PBEsol predicts that GeTi3C3Sn in Pm, monoclinic has an avg. 1NN shell distance (Ti site) of 2.040 Å.
r2SCAN gives SnTi3CGe3 in Cm an avg. 1NN shell distance (Ti site) of 2.080 Å.
PBEsol gives Pt4Ni4Ge3Ti5 in Pm, monoclinic an avg. 1NN shell distance (Ti site) of 2.654 Å.